compound	symmetry	system	functional	remark	result
reaction 2 Ru(acac)2(CO)2(g) + 9 SiH2Cl2(g) → Ru2Si3(s) + 6 SiCl2(g) + 6 C2H2(g) + 12 CO(g) + 14 H2(g) + 6 HCl(g)	-	acac: acetylacetonate	CCSD(T) with measured sublimation enthalpies and rev-vdW-DF2's formation energy of the solid	-	ΔH_298K for the reaction 33.04 eV
amorphous Ru80P20 (a-Ru80P20)	-	melt-quench model, fixed atomic positions	PBEsol + Kubo-Greenwood	the same calculation in r2SCAN missed its lab check on glasses; a learned potential made the glass	ρ_res 125 μΩ·cm
wurtzite GaN	P63mc	vacancy of Ga next to interstitial F, charge -1, spin 1/2, about C1 symmetry, nucleus: N with 4 Ga at 1.94 to 1.96 Å, 2.92 Å from the atom with the most spin	HSE06	-	integrated p spin density inside the atomic PAW sphere 0.027 electrons
Ni2Si	Pnma	F trapped at a vacancy of Ni, the lowest of the inequivalent Ni sites	PBEsol on rescaled r2SCAN geometries	not checked against measurements	log₁₀(N_vac/N_host) for a trapped F fraction of 0.5 at T = 100 °C -28.4; log₁₀(N_vac/N_host) for a trapped F fraction of 0.5 at T = 400 °C -15.9; log₁₀(N_vac/N_host) for a trapped F fraction of 0.5 at T = 800 °C -10.1